Simulation summary

rVV10 run on C2F6O3 [P-1], at 1.5 GPa finished: theoretical band gap = 4.32 eV
WC+SOC run on Ba₂Rh [Fm3̄m] finished: theoretical band gap = 0.00 eV
RS-DDH run on BaSrMgB₂S₆ [Cm] finished: theoretical band gap = 3.10 eV
HSE06 run on AgAlSiSe4 [I-4] finished: theoretical band gap = 3.12 eV
HSE06 run on BeCdSn₂As₄ [I4̄] finished: theoretical band gap = 0.80 eV
r2SCAN+SOC run on Ta₅Rh [P4/mmm], -1% biaxial strain in the (001) plane finished: theoretical band gap = 0.00 eV
r2SCAN run on Pt4S3Se3Te2 [P3m1] (remark: doubtful: the gap is so narrow that the bands may be crossed or inverted) finished: theoretical band gap = 0.06 eV
HSE06 run on Pt₄Mg₃In₅ [P4̄3m] finished: theoretical band gap = 0.00 eV